First-principles data

According to HSE06@PBE, a (100) slab of Ga₂AlAs₂Sb in Pmn2₁ (film 4.1 angstroms in thickness) has a calculated direct gap Eg,dir of 2.247 eV.
According to LDA, CdHgZnS3 in Imm2 has a B0 of 73 GPa.
At the PBEsol level, Ag substituting for Ni (site 1 of 4) in Ti4Ni4GeSi3 in Pm (25% Ag) shows an a of 6.195 Å, a b-axis length of 3.694 Å, a unit cell dimension c of 7.146 Å, an average distance from the dopant site to its 12 nearest neighbors of 2.724 Å and a relative change in volume per atom of 4.964 %.
According to PBEsol, InSe (indium(II) selenide) in Pnnm has an a of 4.471 Å, a b-axis length of 11.05 Å, a unit cell dimension c of 4.130 Å, a density of 6.307 g cm⁻³, a mean nearest-neighbour distance of 2.644 Å and a min. internuclear distance of 2.644 Å. In experiments on InSe (phase not stated), the density is 5.55 g/cm³.
At the PET-OMat-S+D3(BJ) (machine-learned potential) level, ordered InSb₀.₅As₀.₅ in P4̄m2 shows a maximum phonon frequency at Γ (simulation cell) of 197.6 cm^-1 and an alloy formation enthalpy from the F4̄3m parent compounds InSb and InAs of 15.74 meV per atom.
According to PBEsol, an Al_Co[0] center (site 2 of 3) in Co₇Al₉ in Pm3̄m (supercell size: 32 atoms) has an electronic DOS in a window of about ±0.4 eV centered on the Fermi energy of 0.503 states/eV per atom, a spin polarization near EF of 7.09 %, a cell spin magnetic moment of 3.175 μ_B and a largest atomic spin magnetic moment of 0.410 μ_B.
According to r²SCAN+D3(BJ), a free-standing 2D crystal of SnSSe in P6₃mc (2 monolayers) (remark: doubtful) has a conduction band minimum below the vacuum level of 5.54 eV.
At the PET-OMat-S (machine-learned potential) level, a V_W[0] center in NbW₂SnS₈ in P6̄m2 (36-atom simulation cell, with respect to the elemental phases) (remark: doubtful: it includes the strain energy of another functional's geometry) shows an E_f of 5.15 eV.
At the r2SCAN level, a V_P[0] center in KSnP in P6₃mc (supercell size: 24 atoms) shows an average outward displacement of the defect's nearest neighbors of 0.158 Å and a maximum host-atom displacement Δr_max of 0.178 Å.
According to HSE06@PBE, a (001) slab of B1 zinc monoxide (film 17.1 angstroms in thickness) has a calculated direct gap Eg,dir of 3.756 eV. In the lab, bulk ZnO (hexagonal, P63mc) shows a band gap of 3.3 eV.
According to PBE, the (100) surface of TiMoN in I-4m2 (8.5 Å film) has an electronic DOS in a window of about ±0.2 eV centered on the Fermi energy of 0.748 states/eV per atom.
According to r2SCAN, a Ge_Sb center (site 2 of 2) in In₃PSb₂ in P3m1 (12.5% Ge doping) has an a of 4.437 Å, a unit cell dimension c of 11.03 Å, an average distance from the dopant site to its 4 nearest neighbors of 2.616 Å and a relative change in volume per atom of -1.960 %.